r2SCAN+rVV10 run on MoOCl4 adsorbate on non-crystalline SiO2 with an areal density of 4.1 Si-CH3 groups per nm², undissociated, 0.69 molecules/nm² (remark: one small patch, and a learned potential made the glass) finished: Bader net charge on the adsorbed molecule or its fragments = -0.01 e, adsorption-induced vacuum level shift = 0.17 eV
HSE06 ΔSCF on r2SCAN+rVV10 geometries run on bare amorphous InGaZnO4, In atom (bonded to 3 N, and to 2 O of the surface) of intact adsorbed In(NMe2)3, coverage 0.86 per nm² (remark: its lab check passed, but had no case like this; one small patch, and a learned potential made the glass; its calibration, in a metal, may not carry over) finished: In 3d5/2 XPS binding energy referred to the vacuum level of the surface before adsorption and calibrated to a single measured peak = 450.84 eV
r2SCAN+rVV10//rev-vdW-DF2 run on the reaction CH2C(O)CHCHC(CC)CC* → CH2C(O)CHCC(CC)CC* + H* on Ru(10-11) (remark: not checked against measurements) finished: reaction energy with each species adsorbed separately = 0.02 eV